DFT results

LaAuAsH in P3m1, #156 | PBEsol | incompressibility 89 GPa
Mg2ZrTiO6 in R3, #146 | SevenNet-0+D3(BJ) (machine-learned potential) | incompressibility 165 GPa
Sc4SnSbTe2 in P2/m | PET-OMAD-S (machine-learned potential) | incompressibility 68 GPa
MgHf2Zr in P4mm, #99 | PBEsol | incompressibility 80 GPa
SrCa3Ag3Pd in Pmm2 | MACE-MPA-0 (machine-learned potential) | incompressibility 33 GPa
Cu2Hg4Al2Te3Se5 in Pm | PET-OMat-S (machine-learned potential) | incompressibility 45 GPa
Mn3FeAl2B4 in Cm, #8 | SevenNet-l3i5 (machine-learned potential) | incompressibility 225 GPa
Zr6VGa2 in P-62m | PBEsol | incompressibility 111 GPa
RuBi2 in Pnnm, #58 | PET-MAD-S 1.6 (machine-learned potential) | incompressibility 102 GPa
Cu2Ag2Al3 in P1, #1 | r2SCAN | incompressibility 114 GPa
ZrTeSe4 in P2/m, #10 | SevenNet-0+D3(BJ) (machine-learned potential) | incompressibility 23 GPa
TiTa5Pt2 in P-4m2 | PBEsol | incompressibility 235 GPa
RbScTe2 in R-3m, #166 | PBEsol | incompressibility 33 GPa
Cu3GeO4 in Pmn21, #31 | MACE-MPA-0 (machine-learned potential) | incompressibility 60 GPa
Na2In2AsP in P-1, #2 | PBEsol | incompressibility 32 GPa
Sr3ScCrO6 in R-3c, #167 | PBEsol (remark: not the ground state) | incompressibility 123 GPa
AlGaS2I2 in Pc, #7 | rVV10 | incompressibility 21 GPa
IrCo2NiGa4 in R-3m, #166 | PBEsol | incompressibility 199 GPa
MgBeSi2As2P2 in C2, #5 | PET-OMAD-S (machine-learned potential) | incompressibility 76 GPa
Ag2Rh2Pt5 in Imm2, #44 | r2SCAN | incompressibility 219 GPa
Mg3Se2Te in Cm, #8 | SevenNet-0 (machine-learned potential) | incompressibility 40 GPa
Sc2TeSe in R-3m, #166 | PBEsol | incompressibility 79 GPa
LaLuCr2CSi2 in Cmcm, #63 | PET-OMat-S (machine-learned potential) | incompressibility 73 GPa
RbNa2Au3Bi2 in R-3m, #166 | SevenNet-l3i5+D3(BJ) (machine-learned potential) | incompressibility 30 GPa
chalcopyrite zinc tin diarsenide | LDA | incompressibility 64 GPa
HfTiV2Mo8 in Pmm2, #25 | PET-OMat-S (machine-learned potential) | incompressibility 190 GPa
La3Pt2In3 in P-62m, #189 | PET-OMat-S (machine-learned potential) | incompressibility 63 GPa
ScTa2Ru in Immm | PET-OMat-S (machine-learned potential) | incompressibility 162 GPa
YAgSn2S4 in P2/m, #10 | MACE-MPA-0 (machine-learned potential) | incompressibility 61 GPa
BeCd3SeTe3 in Cm, #8 | PET-OMAD-S (machine-learned potential) | incompressibility 45 GPa
Au3Sn2Sb in C2/c, #15 | PBEsol | incompressibility 77 GPa
HfZrMo4O16 in Pm, #6 | SevenNet-0+D3(BJ) (machine-learned potential) | incompressibility 52 GPa